First-principles data

Q: What does HSE give for hafnium on the aluminum site paired with an oxygen vacancy in rhombohedral LaAlO3 (space group #167) (lowest formation energy configuration for each q) (remark: rough, as the host's stress is far from linear; the supercell may bias an open shell's anisotropy; a charge isn't stable at this strain; not checked against measurements)?
A: The (0/-1) charge transition level above the VBM at -1% strain under uniaxial stress along [100], most favorable defect orientation is 5.178 eV and the (0/-1) charge transition level above the VBM at +1% strain under uniaxial stress along [100], most favorable defect orientation is 5.175 eV.